cubic Na$_{2}$LiSb (F$\bar{4}$3m) | MVS | harmonic average of the effective mass of holes over crystal directions: 0.380 m₀
Mg2Cd3ZnO6 (C2) | r2SCAN+D3(BJ) (remark: doubtful) | harmonic average of the effective mass of holes over crystal directions: 1.414 m₀
monoclinic ordered Al$_{2}$Se$_{1.5}$S$_{1.5}$ (Cm) | HSE06+D3(BJ) (remark: doubtful) | harmonic average of the effective mass of holes over crystal directions: 0.634 m₀
tetragonal NaGaGeS$_{4}$ (I$\bar{4}$) | r²SCAN | harmonic average of the effective mass of holes over crystal directions: 0.896 m₀